Relaxed structures from a DFT study of Ti substituting for Al at the coincidence interface of Al-terminated θ-CuAl2(001) with two sheets of graphene

They can include metastable forms and reference structures, such as a clean host or a free molecule. Learned potentials proposed many of the starting structures, and made any amorphous part.

A slab (Al59C80Cu30Ti, net moment 0.6 μB), relaxed in r2SCAN+rVV10 with the first 58 atoms held:
170
Lattice="5.9905 5.9905 0 -11.981 5.9905 0 0 0 29.23" pbc="T T F"
C -1.664 1.918 9.841
C -3.055 2.309 9.832
C 0.729 2.502 9.838
C -0.66 2.914 9.816
C -5.859 3.106 9.823
C -1.061 4.307 9.814
C -2.451 4.716 9.832
C -7.655 4.902 9.823
C 1.332 4.911 9.85
C -9.041 5.315 9.835
C -0.06 5.302 9.836
C -5.254 5.507 9.826
C 3.722 5.499 9.838
C 2.335 5.91 9.822
C -11.84 6.102 9.85
C -2.864 6.102 9.829
C -4.254 6.506 9.815
C -9.45 6.704 9.817
C -10.842 7.105 9.822
C 1.934 7.302 9.817
C -8.452 7.706 9.832
C 0.545 7.71 9.835
C -4.659 7.897 9.829
C -6.044 8.309 9.832
C -2.257 8.504 9.838
C -8.843 9.097 9.841
C -1.26 9.5 9.814
C -6.454 9.7 9.814
C -7.846 10.1 9.816
C -5.459 10.701 9.836
C 1.737 3.51 9.893
C -3.456 3.708 9.882
C -4.858 4.113 9.86
C -6.648 5.902 9.86
C 4.729 6.506 9.893
C -0.46 6.701 9.895
C -1.862 7.109 9.878
C -7.053 7.305 9.882
C -3.652 8.898 9.878
C -4.059 10.301 9.895
Cu -1.098 0.675 12.141
Cu 1.895 3.673 12.141
Cu -3.961 3.789 12.129
Cu -6.971 6.799 12.129
Cu -0.973 6.787 12.128
Cu -3.974 9.788 12.128
Al -3.086 1.701 13.387
Al -0.11 2.755 13.391
Al -7.935 4.728 13.38
Al -1.942 4.727 13.384
Al 3.975 4.66 13.391
Al -10.982 5.792 13.383
Al -4.933 5.828 13.38
Al 1.022 5.769 13.383
Al -9.06 7.675 13.387
Al -3.03 7.73 13.375
Al -6.034 8.819 13.384
Al -0.043 8.815 13.38
C -0.223 1.562 6.486
C -3.023 2.357 6.486
C -4.416 2.761 6.486
C -0.627 2.956 6.485
C -2.02 3.36 6.485
C 1.77 3.555 6.488
C 0.376 3.958 6.487
C -4.82 4.154 6.487
C -6.213 4.558 6.486
C 2.772 4.558 6.487
C -2.424 4.753 6.486
C -3.817 5.157 6.486
C -9.013 5.352 6.486
C -0.027 5.352 6.487
C -10.407 5.756 6.485
C -1.421 5.756 6.487
C -6.617 5.951 6.487
C 2.369 5.951 6.486
C -8.01 6.355 6.486
C 0.975 6.355 6.486
C -4.221 6.55 6.486
C 4.765 6.55 6.488
C -5.614 6.954 6.486
C 3.371 6.954 6.486
C -10.81 7.149 6.486
C -1.825 7.149 6.488
C -3.218 7.553 6.488
C -8.414 7.748 6.486
C 0.572 7.748 6.486
C -9.808 8.152 6.487
C -0.822 8.152 6.487
C -6.018 8.348 6.486
C -7.411 8.751 6.485
C -3.622 8.947 6.488
C -5.015 9.35 6.487
C -1.226 9.546 6.486
C -2.619 9.949 6.487
C -7.815 10.145 6.486
C -5.419 10.744 6.487
C -6.812 11.147 6.487
Cu -1.042 0.729 14.516
Cu 1.95 3.729 14.508
Cu -4 3.764 14.503
Cu -6.992 6.761 14.505
Cu -1.006 6.764 14.5
Cu -4 9.758 14.511
Al 1.017 1.684 15.711
Al -1.971 2.793 15.705
Al -6.048 4.719 15.702
Al -0.083 4.7 15.717
Al -9.039 5.808 15.722
Al -3.061 5.811 15.704
Al 2.911 5.788 15.717
Al -4.949 7.712 15.72
Al 1.035 7.709 15.713
Al -7.952 8.791 15.699
Al -1.956 8.816 15.709
Al -6.058 10.684 15.721
Cu -1.025 0.755 16.912
Cu 1.984 3.74 16.894
Cu -4.004 3.761 16.904
Cu -6.994 6.759 16.916
Cu -1.017 6.771 16.89
Cu -4.004 9.757 16.922
Al -3.05 1.726 18.098
Al -0.056 2.796 18.092
Al -7.963 4.733 18.122
Al -1.973 4.731 18.091
Al 4.011 4.716 18.103
Al -10.968 5.784 18.101
Al -4.978 5.787 18.095
Al 1.013 5.785 18.061
Al -9.022 7.702 18.08
Al -3.053 7.732 18.084
Al -6.03 8.788 18.121
Al -0.047 8.795 18.098
Cu -1.031 0.765 19.3
Cu -4.003 3.747 19.293
Cu 1.991 3.747 19.274
Cu -6.992 6.758 19.334
Cu -1.02 6.771 19.271
Cu -4.003 9.76 19.338
Al 1.075 1.692 20.429
Al -3.081 5.858 20.426
Al -7.929 8.81 20.444
Al -1.913 2.858 20.45
Al -6.017 4.7 20.476
Al -0.011 4.768 20.462
Al -9.006 5.764 20.548
Al 2.922 5.813 20.506
Al 1.037 7.701 20.5
Al -5 7.757 20.55
Al -1.96 8.818 20.453
Al -6.058 10.744 20.486
Cu -0.973 0.861 21.718
Cu -3.915 3.805 21.709
Cu 2.052 3.764 21.697
Cu -1.014 6.825 21.699
Cu -6.991 6.754 21.824
Cu -4.015 9.771 21.831
Al -0.004 2.904 22.689
Al -7.706 4.481 22.692
Al -1.871 4.769 22.687
Al -9.113 7.661 22.697
Al -3.111 7.652 22.699
Al -6.292 9.053 22.693
Al -3.041 1.745 22.779
Al -10.986 5.846 22.773
Al -4.915 5.776 22.758
Ti 1.052 5.83 22.81
Al 3.851 5.004 22.964
Al 0.219 8.63 22.952

A slab (Al59C80Cu30Ti, net moment 1.1 μB), relaxed in r2SCAN+rVV10 with the first 58 atoms held:
170
Lattice="5.9905 5.9905 0 -11.981 5.9905 0 0 0 29.23" pbc="T T F"
C -1.664 1.918 9.841
C -3.055 2.309 9.832
C 0.729 2.502 9.838
C -0.66 2.914 9.816
C -5.859 3.106 9.823
C -1.061 4.307 9.814
C -2.451 4.716 9.832
C -7.655 4.902 9.823
C 1.332 4.911 9.85
C -9.041 5.315 9.835
C -0.06 5.302 9.836
C -5.254 5.507 9.826
C 3.722 5.499 9.838
C 2.335 5.91 9.822
C -11.84 6.102 9.85
C -2.864 6.102 9.829
C -4.254 6.506 9.815
C -9.45 6.704 9.817
C -10.842 7.105 9.822
C 1.934 7.302 9.817
C -8.452 7.706 9.832
C 0.545 7.71 9.835
C -4.659 7.897 9.829
C -6.044 8.309 9.832
C -2.257 8.504 9.838
C -8.843 9.097 9.841
C -1.26 9.5 9.814
C -6.454 9.7 9.814
C -7.846 10.1 9.816
C -5.459 10.701 9.836
C 1.737 3.51 9.893
C -3.456 3.708 9.882
C -4.858 4.113 9.86
C -6.648 5.902 9.86
C 4.729 6.506 9.893
C -0.46 6.701 9.895
C -1.862 7.109 9.878
C -7.053 7.305 9.882
C -3.652 8.898 9.878
C -4.059 10.301 9.895
Cu -1.098 0.675 12.141
Cu 1.895 3.673 12.141
Cu -3.961 3.789 12.129
Cu -6.971 6.799 12.129
Cu -0.973 6.787 12.128
Cu -3.974 9.788 12.128
Al -3.086 1.701 13.387
Al -0.11 2.755 13.391
Al -7.935 4.728 13.38
Al -1.942 4.727 13.384
Al 3.975 4.66 13.391
Al -10.982 5.792 13.383
Al -4.933 5.828 13.38
Al 1.022 5.769 13.383
Al -9.06 7.675 13.387
Al -3.03 7.73 13.375
Al -6.034 8.819 13.384
Al -0.043 8.815 13.38
C -0.163 1.547 6.486
C -2.963 2.342 6.486
C -4.357 2.745 6.486
C -0.567 2.941 6.485
C -1.961 3.344 6.485
C 1.829 3.54 6.487
C 0.435 3.943 6.486
C -4.761 4.139 6.486
C -6.154 4.542 6.486
C 2.832 4.542 6.485
C -2.364 4.738 6.486
C -3.758 5.141 6.486
C -8.954 5.337 6.485
C 0.032 5.337 6.486
C -10.347 5.74 6.485
C -1.362 5.74 6.487
C -6.558 5.936 6.486
C 2.428 5.936 6.485
C -7.951 6.339 6.486
C 1.035 6.339 6.485
C -4.162 6.535 6.485
C 4.824 6.535 6.487
C -5.555 6.938 6.485
C 3.431 6.938 6.486
C -10.751 7.134 6.485
C -1.765 7.134 6.488
C -3.159 7.537 6.487
C -8.355 7.733 6.486
C 0.631 7.733 6.485
C -9.748 8.136 6.486
C -0.762 8.136 6.486
C -5.959 8.332 6.485
C -7.352 8.736 6.485
C -3.562 8.931 6.487
C -4.956 9.335 6.486
C -1.166 9.53 6.485
C -2.56 9.934 6.486
C -7.756 10.129 6.485
C -5.359 10.728 6.486
C -6.753 11.132 6.486
Cu -1.039 0.731 14.52
Cu 1.951 3.731 14.521
Cu -3.998 3.766 14.499
Cu -6.995 6.763 14.499
Cu -1.004 6.76 14.505
Cu -4 9.755 14.505
Al 1.014 1.693 15.724
Al -1.965 2.793 15.709
Al -6.054 4.71 15.701
Al -0.075 4.7 15.723
Al -9.046 5.805 15.706
Al -3.056 5.81 15.711
Al 2.915 5.781 15.723
Al -4.953 7.703 15.712
Al 1.037 7.702 15.708
Al -7.967 8.793 15.707
Al -1.954 8.806 15.71
Al -6.065 10.687 15.719
Cu -1.027 0.751 16.924
Cu 1.97 3.742 16.925
Cu -4.004 3.752 16.902
Cu -7.01 6.758 16.902
Cu -1.01 6.761 16.901
Cu -4.002 9.752 16.902
Al -3.049 1.718 18.092
Al -0.058 2.782 18.116
Al -7.953 4.721 18.095
Al -1.97 4.724 18.083
Al 4.003 4.714 18.115
Al -10.974 5.78 18.098
Al -4.988 5.776 18.074
Al 1.011 5.783 18.096
Al -9.042 7.712 18.096
Al -3.049 7.712 18.079
Al -6.038 8.788 18.083
Al -0.05 8.803 18.092
Cu -1.026 0.755 19.327
Cu -4.002 3.748 19.303
Cu 1.974 3.746 19.327
Cu -7.017 6.76 19.304
Cu -1.014 6.772 19.293
Cu -3.992 9.747 19.297
Al -9.058 5.81 20.447
Al -3.054 5.818 20.395
Al -4.95 7.707 20.391
Al 1.037 7.698 20.442
Al 1 1.709 20.515
Al -1.961 2.812 20.493
Al -0.084 4.733 20.473
Al 2.923 5.772 20.512
Al -7.958 8.798 20.497
Al -1.898 8.861 20.474
Al -6.038 10.679 20.474
Al -5.931 4.836 20.605
Cu -1.07 6.829 21.743
Cu -1.032 0.772 21.788
Cu 1.981 3.744 21.786
Cu -3.959 3.808 21.771
Cu -6.967 6.801 21.772
Cu -3.939 9.675 21.752
Ti -4.4 6.374 22.63
Al -3.181 1.635 22.688
Al -0.165 2.929 22.71
Al 4.126 4.625 22.717
Al -7.895 4.788 22.713
Al -9.135 7.593 22.694
Al 0.02 8.864 22.709
Al -1.967 4.822 22.826
Al -10.967 5.725 22.758
Al 0.954 5.778 22.763
Al -5.979 8.806 22.806
Al -2.541 8.206 23.274

A slab (Al60C80Cu30), relaxed in r2SCAN+rVV10 with the first 58 atoms held:
170
Lattice="5.9905 5.9905 0 -11.981 5.9905 0 0 0 29.23" pbc="T T F"
C -1.664 1.918 9.841
C -3.055 2.309 9.832
C 0.729 2.502 9.838
C -0.66 2.914 9.816
C -5.859 3.106 9.823
C -1.061 4.307 9.814
C -2.451 4.716 9.832
C -7.655 4.902 9.823
C 1.332 4.911 9.85
C -9.041 5.315 9.835
C -0.06 5.302 9.836
C -5.254 5.507 9.826
C 3.722 5.499 9.838
C 2.335 5.91 9.822
C -11.84 6.102 9.85
C -2.864 6.102 9.829
C -4.254 6.506 9.815
C -9.45 6.704 9.817
C -10.842 7.105 9.822
C 1.934 7.302 9.817
C -8.452 7.706 9.832
C 0.545 7.71 9.835
C -4.659 7.897 9.829
C -6.044 8.309 9.832
C -2.257 8.504 9.838
C -8.843 9.097 9.841
C -1.26 9.5 9.814
C -6.454 9.7 9.814
C -7.846 10.1 9.816
C -5.459 10.701 9.836
C 1.737 3.51 9.893
C -3.456 3.708 9.882
C -4.858 4.113 9.86
C -6.648 5.902 9.86
C 4.729 6.506 9.893
C -0.46 6.701 9.895
C -1.862 7.109 9.878
C -7.053 7.305 9.882
C -3.652 8.898 9.878
C -4.059 10.301 9.895
Cu -1.098 0.675 12.141
Cu 1.895 3.673 12.141
Cu -3.961 3.789 12.129
Cu -6.971 6.799 12.129
Cu -0.973 6.787 12.128
Cu -3.974 9.788 12.128
Al -3.086 1.701 13.387
Al -0.11 2.755 13.391
Al -7.935 4.728 13.38
Al -1.942 4.727 13.384
Al 3.975 4.66 13.391
Al -10.982 5.792 13.383
Al -4.933 5.828 13.38
Al 1.022 5.769 13.383
Al -9.06 7.675 13.387
Al -3.03 7.73 13.375
Al -6.034 8.819 13.384
Al -0.043 8.815 13.38
C 1.084 1.089 6.487
C -0.309 1.492 6.488
C 2.087 2.091 6.488
C -3.109 2.287 6.487
C -4.503 2.691 6.488
C -0.713 2.886 6.487
C -2.106 3.289 6.487
C 1.683 3.485 6.489
C 0.29 3.888 6.488
C -4.906 4.084 6.488
C 4.079 4.084 6.487
C -6.3 4.487 6.488
C 2.686 4.488 6.488
C -2.51 4.683 6.488
C -3.903 5.087 6.488
C 5.082 5.087 6.488
C -9.1 5.282 6.488
C -0.114 5.282 6.488
C -10.493 5.686 6.487
C -1.507 5.686 6.488
C -6.703 5.881 6.488
C 2.282 5.881 6.487
C -8.097 6.285 6.487
C 0.889 6.285 6.487
C -4.307 6.48 6.488
C 4.678 6.48 6.489
C -5.701 6.884 6.488
C 3.285 6.884 6.488
C -1.911 7.079 6.49
C -3.305 7.483 6.489
C -8.501 7.678 6.487
C 0.485 7.678 6.488
C -0.908 8.082 6.488
C -6.104 8.277 6.488
C -7.498 8.681 6.487
C -3.708 8.876 6.49
C -5.101 9.28 6.488
C -1.312 9.475 6.487
C -2.705 9.879 6.488
C -5.505 10.674 6.488
Cu -1.041 0.731 14.518
Cu 1.951 3.73 14.52
Cu -3.998 3.766 14.506
Cu -6.995 6.763 14.504
Cu -1.005 6.763 14.509
Cu -3.997 9.755 14.51
Al 1.016 1.689 15.718
Al -1.968 2.795 15.708
Al -6.048 4.715 15.697
Al -0.078 4.702 15.717
Al -9.046 5.806 15.71
Al -3.055 5.809 15.711
Al 2.909 5.786 15.718
Al -4.951 7.705 15.71
Al 1.036 7.705 15.711
Al -7.963 8.79 15.707
Al -1.953 8.804 15.715
Al -6.062 10.686 15.715
Cu -1.028 0.75 16.915
Cu 1.969 3.743 16.917
Cu -4.008 3.759 16.907
Cu -7.002 6.753 16.906
Cu -1.011 6.753 16.91
Cu -4.007 9.749 16.911
Al -3.049 1.724 18.092
Al -0.058 2.781 18.103
Al -7.97 4.723 18.095
Al -1.979 4.722 18.095
Al 4.001 4.713 18.101
Al -10.972 5.782 18.093
Al -4.977 5.785 18.088
Al 1.011 5.78 18.095
Al -9.035 7.712 18.094
Al -3.042 7.717 18.09
Al -6.038 8.78 18.095
Al -0.049 8.781 18.095
Cu -1.019 0.754 19.311
Cu -4.011 3.755 19.303
Cu 1.975 3.751 19.314
Cu -1.016 6.75 19.307
Cu -7.006 6.75 19.305
Cu -4.01 9.743 19.308
Al 1.029 1.704 20.48
Al -1.961 2.805 20.47
Al -6.063 4.701 20.468
Al -0.074 4.702 20.478
Al -9.055 5.802 20.474
Al -3.065 5.802 20.473
Al 2.925 5.8 20.48
Al -4.959 7.694 20.472
Al 1.032 7.697 20.473
Al -7.953 8.795 20.474
Al -1.96 8.795 20.474
Al -6.062 10.689 20.474
Cu -4.013 3.754 21.747
Cu -1.016 0.756 21.758
Cu 1.978 3.755 21.761
Cu -7.009 6.748 21.753
Cu -1.018 6.749 21.756
Cu -4.011 9.742 21.752
Al -3.088 1.69 22.721
Al -0.102 2.834 22.721
Al -7.927 4.674 22.719
Al -1.943 4.676 22.72
Al 4.059 4.67 22.721
Al -10.919 5.822 22.719
Al -4.936 5.82 22.717
Al 1.065 5.836 22.716
Al -9.085 7.67 22.719
Al -3.099 7.666 22.715
Al -6.082 8.816 22.722
Al -0.094 8.822 22.719
